DFT (r2SCAN) run on ScLa4 in R-3m finished: cell parameter a = 3.661 angstrom, lattice constant c = 44.31 angstrom, ρ = 5.817 g cm⁻³, mean nearest-neighbour (NN) spacing = 3.527 angstrom, minimum first-shell coordination distance d_min of La = 3.437 angstrom, longest La–X distance (X = first-shell neighbor) = 3.775 angstrom
HSE06+D3 run on HBr phase III in Cmc21, at 0.5 GPa (remark: without LO-TO splitting) finished: highest-frequency Γ mode without LO–TO splitting = 2416 cm⁻¹
PBEsol+SOC run on AgTiF6 in P-1 finished: magnetic moment = 0.12 μB/atom
PET-OMat-S (machine-learned potential) run on MnAgO2 in C2/m, biaxially strained by -1% in the (100) plane (remark: not the ground state) finished: strain energy = 1.639 meV atom⁻¹, average in-plane normal stress (+ tensile, − compressive) = -1.857 GPa